## MnRhVSe4 [P1]
r²SCAN results
nearest neighbours (V–Se): 2.44 Å
nearest neighbours (Rh–Se): 2.49 Å
nearest neighbours (Mn–Se): 2.56 Å